LuYSi2O7 (space group C2), +2.25% [010] uniaxial strain by MACE-MPA-0 (machine-learned potential) → volume 13.2 Å³ per atom
ordered Ge0.5Si0.5O2 (space group I41md), -0.5% [110] uniaxial strain by rigid-ion Morse (force field) → volume 8.9 Å³ per atom